Computed values

Q: What does evGW@r2SCAN give for MgF2 [Cmce]?
A: The calculated band gap is 12.9 eV.
When MgF2 (P42/mnm) is measured, the band gap is 12.2 eV.

Q: What does r2SCAN+D3(BJ) give for C4H9NO4Se [Pc, no. 7]?
A: The calculated band gap is 4.2 eV.

Task: estimate the GW (G₀W₀@PBEsol) result for C8H6S2 [P21/c].
Answer: calculated band gap 4.3 eV

Task: estimate the hybrid DFT (HSE06) result for Li4CaBi2 [R-3m, no. 166].
Answer: calculated band gap 1.0 eV

Q: What does r2SCAN+D3(BJ) give for C2ClNO [P-1, no. 2] (at 0.5 GPa)?
A: The calculated band gap is 3.5 eV.

Task: estimate the SCAN+rVV10 result for C4H5N3O2 [P1, no. 1].
Answer: calculated band gap 2.4 eV

Q: What does DD-r2SCANH give for C3H6N8O6 [P-1]?
A: The calculated band gap is 4.9 eV.

Task: estimate the LAK result for CSe2 [Cmce].
Answer: calculated band gap 2.0 eV

Q: What does hybrid DFT (HSE06) give for CdMoF6 [R-3, no. 148] (+1.6% biaxial strain in the (0001) plane, other dimensions held) (remark: doubtful: it relaxed to a cell whose proportions differ from the given one's by over 8%)?
A: The calculated band gap is 2.3 eV.

Q: What does HSE06+D3(BJ) give for C20H12I2N4O4 [Cc, no. 9] (remark: doubtful: the cell isn't fully relaxed)?
A: The calculated band gap is 2.1 eV.

Q: What does evGW0@PBEsol give for C10H16N2O8Pd [P1, no. 1]?
A: The calculated band gap is 5.7 eV.

Task: estimate the GW (G₀W₀@LDA) result for rock-salt sodium fluoride [Fm-3m, no. 225].
Answer: calculated band gap 11.1 eV
Measurements on NaF (Fm-3m) find a band gap of 11.5 eV (approximate).

Task: estimate the DFT-PBEsol result for TiGe2 [I4/mmm] (on the lattice of WGe2).
Answer: calculated band gap 0.0 eV
As measured, unstrained TiGe2 (Fddd) has a band gap of 0 eV (metallic, no gap).

Q: What does HSE03 give for SrCoZnGa2 [P4/mmm, no. 123]?
A: The calculated band gap is 0.0 eV.

Q: What does HSEsol give for Hf4AuCu2Ga [R-3m, no. 166]?
A: The calculated band gap is 0.0 eV.

Task: estimate the r2SCANh result for PbN3Cl [P2_1/m, no. 11].
Answer: calculated band gap 3.8 eV

Q: What does BEEF-vdW give for In4STe5 [C2/m]?
A: The calculated band gap is 0.0 eV.

Q: What does DFT-PBEsol give for TaW2Al6 [C222, no. 21]?
A: The calculated band gap is 0.0 eV.

Q: What does GLLB-SC give for C7H3IN4 [P2_1, no. 4] (at 3 GPa)?
A: The calculated band gap is 3.3 eV.

Q: What does hybrid DFT (HSE06) give for Ba3Lu2O6 [I4/mmm, no. 139]?
A: The calculated band gap is 3.9 eV.

Q: What does hybrid DFT (HSE06) give for Co2NiPt2 [R3m]?
A: The calculated band gap is 0.0 eV.

Q: What does mBEEF give for HfFe2B2 [I4/mmm, no. 139]?
A: The calculated band gap is 0.0 eV.

Task: estimate the GW (G₀W₀@PBE) result for ordered Ge0.5Si0.5O2 [C222_1, no. 20] (+1.5% biaxial strain in the (010) plane).
Answer: calculated band gap 7.5 eV

Task: estimate the DFT-PBEsol result for Zr3Pt2NiSi3 [Imm2] (on the lattice of Ti3Pt2NiSi3).
Answer: calculated band gap 1.0 eV